First-principles data

optB88-vdW//r²SCAN+rVV10 predicts that the reaction [C2H3O2]* + RuCp2 → C5H5* + [C2H3O2]Ru(C5H5) (RuCp2 = bis(cyclopentadienyl)ruthenium) at a full inhibitor layer of acetic acid (bound by AcOH + OH* → C2H3O2* + H2O; 3.4 per nm²) on non-crystalline SiO<sub>2</sub> with 4.1 surface OH groups per square nanometer (1.45 nm² cell) (remark: not checked against measurements; one patch of a glass that a learned potential made; the separated products may be too high; the slab has a lower form) has a reaction energy from the separated reactants to the separated products of 2.45 eV.